Crystal	Symmetry	System	Functional	Density of states within about 0.4 eV of the Fermi level [states/eV per atom]
cubic InCu$_{4}$Pd	F$\bar{4}$3m, no. 216	neutral H$_{i}$, 24 atoms per supercell	AM05	0.335
cubic GaCu$_{2}$Ti	Fm$\bar{3}$m, no. 225	Pt$_{Cu}$, substitution level 1/16	r²SCAN+D3(BJ)	0.368
trigonal TaHf$_{3}$Se$_{8}$	P$\bar{3}$m1, no. 164	-	r2SCAN	0.235
rhombohedral Cu$_{4}$Ca$_{3}$	R$\bar{3}$, no. 148	Au$_{Cu}$ (site 1 of 3), substitution level 1/16	r2SCAN	0.432